First-principles data

DFT-PBEsol predicts that Pb_{In} in face-centered tetragonal indium metal (site fraction 1/27) (remark: doubtful) has a density of states within about 0.4 eV of the Fermi level of 0.421 states/eV per atom.
DFT-PBEsol gives ordered AlP₀.₆Sb₀.₄ (Cm, no. 8) (remark: doubtful) a mean electron effective mass of 0.34 electron masses.
Tersoff (force field) predicts that SiGe3 (Imm2) has a volume of 21.9 Å³ per atom.
DFT-r2SCAN gives a neutral Cd vacancy in Cd2SnO4 (Pbam) (28-atom cell) a net spin moment of the cell of 2 μB and a largest spin moment on one atom of 0.279 μB.
DFT-PBE gives the (100) surface of CaLi2 (I4/mmm) (5.7 Å film) a calculated band gap of 0.00 eV.
DFT-HSE06 gives AlGa₃O₁₂Zn₆ (Pm, no. 6) a calculated band gap of 2.75 eV.
LAK gives a neutral Mo vacancy in IrMoO5 (Amm2) (under +1.2% of biaxial strain in the (001) plane (on the ordered crystal's own axes), 28-atom cell) a density of states within about 0.4 eV of the Fermi level of 0.468 states/eV per atom.
DFT-PBE predicts that GaN₁₂Sc₉Y₂ (C2/m, no. 12) has a volume of 12.0 Å³ per atom.
DFT-PBEsol gives AlB2-type YB2 (P6/mmm) an elastic constant C33 of 350.6 GPa, an elastic constant C44 of 171.5 GPa, a Poisson's ratio (Hill average) of 0.147, a longitudinal speed of sound in a polycrystal of 8.637 km/s, a transverse speed of sound in a polycrystal of 5.556 km/s and an elastic Debye temperature of 797.2 K.
DFT-PBE gives Cu₃Sn (Pmmn, no. 59) a density of states within about 0.2 eV of the Fermi level of 0.274 states/eV per atom.
DFT-PBEsol predicts that a neutral Ge vacancy in Si3GeSn2 (P3m1) (24-atom cell, from the pure elements) (remark: doubtful: it includes the strain energy of another functional's geometry) has a formation energy of 1.75 eV.
BLYP predicts that Sb substituting for Ge in MgGeP2 (I-42d) (1 in 8) (remark: doubtful: it includes the strain energy of another functional's geometry) has a substitution energy of 1.29 eV.
DFT-PBEsol gives V_{Mo}× in MoSi₆Ti₂ (C222, no. 21) (36 atoms per supercell, pure elements as reference) a formation energy of 4.10 eV.
DFT-PBEsol predicts that a (0001)-oriented surface of akimotoite (magnesium metasilicate) (d_slab = 9.1 Å) has an electron affinity of 1.12 eV.
PBE+D3(BJ) predicts that Bi_{Se} (site 1 of 2) in Pt₂SSe₂Te (Pm, no. 6) (12.5% Bi substitution) has a lattice constant a of 4.862 Å, a lattice constant b of 3.829 Å, a lattice constant c of 6.618 Å, a mean distance from the doped site to its 3 nearest neighbours of 2.732 Å and a change in volume per atom of 1.877 %.
DFT-PBE predicts that a 2D sheet of SSeSn (remark: doubtful) has an ionization potential of 6.07 eV.